Calculated properties

optB88-vdW gives LaTe$_2$S (Cmcm) an average volume per atom of 30 Å3/atom.

MVS predicts that ordered PdIn$_{0.5}$Ga$_{0.5}$ (P4/mmm) has a D(E) averaged from about 0.2 eV below to about 0.2 eV above E$_F$ of 0.310 states/eV per atom and an average Fermi velocity of 9.649 10⁵ m/s.